Computed values

r2SCAN meta-GGA gives Hf₅N₂₄Sc₁₈Sr (No. 139) a density of 6.32 g/cm³, an energy above competing phases of 42 meV/atom, a cohesive energy of 6.71 eV/atom and a states at Fermi level of 0.11 per eV per atom.
r2SCAN+rVV10 predicts that KLaCo3Ge3 (P4/nmm) has a density of 6.27 g/cm³, an energy above competing phases of 105 meV/atom, a cohesive energy of 4.35 eV/atom and a states at Fermi level of 0.32 per eV per atom.
r2SCAN meta-GGA gives Rb3Sc2AlF12 (P-1) a density of 3.32 g/cm³, an energy above competing phases of 13 meV/atom and a cohesive energy of 5.15 eV/atom.
r2SCAN meta-GGA predicts that Si₂₉Te (No. 82) has a density of 2.54 g/cm³, an energy above competing phases of 78 meV/atom, a cohesive energy of 4.52 eV/atom and a states at Fermi level of 0.17 per eV per atom.
r2SCAN meta-GGA gives N₆NaNb₆S₆Zr₃ (No. 162) a density of 5.47 g/cm³, an energy above competing phases of 52 meV/atom, a cohesive energy of 6.20 eV/atom and a states at Fermi level of 0.29 per eV per atom.
r2SCAN meta-GGA gives LiCa3CuO6 (R-3c) a density of 3.85 g/cm³, an energy above competing phases of 63 meV/atom and a cohesive energy of 4.78 eV/atom.
r2SCAN meta-GGA predicts that As2O5 (P212121) has a density of 4.45 g/cm³, an energy above competing phases of -144 meV/atom and a cohesive energy of 4.06 eV/atom. Experimentally, it has a cohesive energy of 4.0329 eV per atom (0 K). Experimentally, As2O5 (amorphous) has a density of 4.32 g/cm³ (298 K).
r2SCAN meta-GGA predicts that GdNaOs₃Si₃ (No. 129) has a density of 9.68 g/cm³, an energy above competing phases of 119 meV/atom, a cohesive energy of 5.88 eV/atom and a states at Fermi level of 0.46 per eV per atom.